{"formula": "hexagonal K3Si(NO3)F6", "sg": "P63/mmc, hexagonal", "xc": "r2SCAN", "mean phonon frequency (K) [cm-1]": 120, "mean phonon frequency (Si) [cm-1]": 569, "mean phonon frequency (N) [cm-1]": 938, "mean phonon frequency (O) [cm-1]": 469, "mean phonon frequency (F) [cm-1]": 341}
{"formula": "triclinic Al11O15N", "sg": "P1, triclinic", "xc": "r2SCAN", "largest Pockels coefficient [pm/V]": 0.19, "largest n3r [pm/V]": 1.02, "largest n3r over the permittivity along the field [pm/V]": 0.12}